According to the study of a defect (r2SCAN+rVV10, against HSE06's band edges), the nickel interstitial (Niᵢ) in BiSb₇Te₁₂ (C2/m) has a defect's formation energy in mid-gap, under the growth that favours it of 1.21 eV and an interstitial's formation energy in mid-gap, from its element of 0.71 eV.
According to the study of a defect (r2SCAN, against HSE06's band edges), substitutional cobalt on the aluminum site (Co(Al)) in In₂AlP₃ (I4̄m2) has a defect's formation energy in mid-gap, under the growth that favours it of 1.32 eV and a defect's formation energy in mid-gap on its cheapest site, under the growth that favours it of 1.32 eV.
At the the study of a defect (r2SCAN, against HSE06's band edges, with one trapped carrier's self-interaction removed) level, the beryllium interstitial (Beᵢ) in La₃YO₆ (R3̄) shows a defect's formation energy in mid-gap, under the growth that favours it of -1.18 eV and an interstitial's formation energy in mid-gap, from its element of -1.32 eV.
At the the study of a defect (r2SCAN, against HSE06's band edges) level, substitutional nitrogen on the silicon site (N(Si)) in moissanite-6H (SiC) shows a defect's formation energy in mid-gap, under the growth that favours it of 7.02 eV.
At the the study of a defect (r2SCAN+rVV10, against HSE06's band edges) level, substitutional thallium on the magnesium site (Tl(Mg)) in MgIn₂SnAs₄ (I4̄2m) shows a defect's formation energy in mid-gap, under the growth that favours it of 0.15 eV.
According to the study of a defect (r2SCAN, against HSE06's band edges), the silicon interstitial (Siᵢ) in GaAl₃O₆ (R3̄) has a defect's formation energy in mid-gap, under the growth that favours it of 5.53 eV.
According to the study of a defect (r2SCAN, against HSE06's band edges, with one trapped carrier's self-interaction removed), the hydrogen interstitial (Hᵢ) in AgTaP₂O₆(P₂O₇) (P2₁2₁2₁) has a defect's formation energy in mid-gap, under the growth that favours it of 0.57 eV.
At the the study of a defect (r2SCAN, against HSE06's band edges) level, the nickel interstitial (Niᵢ) in GeSi₇ (P4̄3m) shows a defect's formation energy in mid-gap, under the growth that favours it of 1.85 eV and an interstitial's formation energy in mid-gap, from its element of 0.80 eV.
At the the study of a defect (r2SCAN, against HSE06's band edges) level, the chlorine interstitial (Clᵢ) in Ca₃MoO₆ (R3̄) shows a defect's formation energy in mid-gap, under the growth that favours it of 3.62 eV and an interstitial's formation energy in mid-gap, from its element of 2.00 eV.
At the the study of a defect (r2SCAN, against HSE06's band edges) level, the aluminum interstitial (Alᵢ) in bixbyite In₂O₃ (Ia3̄) shows a defect's formation energy in mid-gap, under the growth that favours it of -0.80 eV and an interstitial's formation energy in mid-gap, from its element of -4.47 eV.
According to the study of a defect (r2SCAN, against HSE06's band edges), the cadmium interstitial (Cdᵢ) in Al₂SiTe (I4̄2d) has a defect's formation energy in mid-gap, under the growth that favours it of 2.48 eV and an interstitial's formation energy in mid-gap, from its element of 2.15 eV.
At the the study of a defect (r2SCAN, against HSE06's band edges) level, Ge on P's site in Ca3Si2P4 (P21/c) shows a defect's formation energy in mid-gap, under the growth that favours it of 0.67 eV.